Computed values

[transition-state theory on rev-vdW-DF2//r2SCAN+rVV10] amorphous Si2N2O with 1.7 NH2, 3.4 OH and 3.4 NH per nm², reaction Ru(dmbd)(CO)3 → Ru(dmbd)(CO)2* + CO (Ru(dmbd)(CO)3 = tricarbonyl(2,3-dimethylbutadiene)ruthenium), 1.18 nm² cell, gas at 10 Pa (remark: this method missed its lab check on sticking probabilities; its edge-sharing tetrahedra may be unusually reactive; one patch of a glass that a learned potential made; the slab has a lower form): log10 of the net rate per site in s⁻¹ at 150 °C, ignoring competing reactions = -13.8, log10 of the net rate per site in s⁻¹ at 250 °C, ignoring competing reactions = -11.5, log10 of the net rate per site in s⁻¹ at 350 °C, ignoring competing reactions = -9.9, log10 of the net rate per site in s⁻¹ at 450 °C, ignoring competing reactions = -8.7